Calculated properties

Task: estimate the HSE06@PBE result for a two-dimensional structure of Cd5SnO6 (remark: doubtful).
Answer: electron affinity 3.50 eV

Q: What does PBEsol give for a two-dimensional structure of AlGa5Se6 (+0.75% in-plane biaxial strain) (remark: doubtful)?
A: The electron affinity is 4.06 eV.

Task: estimate the PBEsol+SOC result for a two-dimensional structure of tungsten sulfide selenide (+2.25% uniaxial strain along the shortest lattice vector) (remark: doubtful).
Answer: electron affinity 3.85 eV

Q: What does HSE06 give for a two-dimensional structure of Pb3GeSSe2Te (remark: doubtful)?
A: The electron affinity is 3.32 eV.